* Cd4HgSeTe4 (I-4m2, #119): HISS calculated band gap Eg 1.4 eV
* LaAgMo2O8 (silver lanthanum molybdate) (I-4, #82): HSE06 calculated band gap Eg 4.3 eV
* h-magnesia (P63/mmc, #194): r2SCAN0 calculated band gap Eg 6.2 eV; vs measured: MgO (rock-salt, Fm-3m): band gap 7.8 eV (approximate)
* cadmium germanium phosphide chalcopyrite: LDA calculated band gap Eg 0.6 eV; vs measured: band gap 1.8 eV (chalcopyrite, 298 K)
* GaAlN2 (Pmmn, #59), biaxially strained by -1% in the (100) plane: HSE06 calculated band gap Eg 3.7 eV
* ZnMoN2 (P63/mmc), +0.5% biaxial strain in the (0001) plane: AM05 calculated band gap Eg 0.2 eV
* Li4RaSb2 (R-3m, #166), biaxially strained by -0.5% in the (0001) plane: HSEsol calculated band gap Eg 0.9 eV
* Ba2CN2Br2 (C2/m): DD-RSH-CAM+SOC calculated band gap Eg 6.4 eV